Crystal  Space group  System  Method  Softest optical mode frequency at q = 0 (negative if unstable) [1/cm]
Mg₂SSe  P4/mmm, No. 123  ε = +1.5% along [110], all other strain components zero  r2SCAN meta-GGA  95.50
In₃P₂As  P3m1, No. 156  -  GFN1-xTB (tight binding)  29.31